Compound & Space group & Case & Functional & Result \\
\hline
ZrTi2 & #12 & - & r2SCAN & spin polarization of the current (negative for minority spin) 0.00 %; lowest intraband plasma frequency over all polarization directions 2.98 eV; largest plasma energy ħω_p along any direction 3.83 eV; ρ × λ 13.3 10⁻¹⁶ Ω m²; ρ0λ along the optimal transport axis 11.6 10⁻¹⁶ Ω m²; resistivity scaling figure of merit ρ0 × λ (worst axis) 17.4 10⁻¹⁶ Ω m² \\
YScO2Se & #156 & temperature: 300 & Boltzmann equation in the hybrid HSE06 & average lattice thermal conductivity at 300 K (HSE06) 6.5 W/mK; lattice contribution to the thermal conductivity at 300 K, minimized over direction (Boltzmann equation, HSE06 hybrid functional) 6.43 W/mK; ratio of κL along the most conductive direction to that along the least conductive at 300 K (Boltzmann transport, HSE06) 1.04; HSE06 mean relative line width of the phonon modes at 300 K from the Peierls-Boltzmann equation 2.75 %; κC/(κP + κC) at 300 K (phonon BTE, HSE06) 2.98 % \\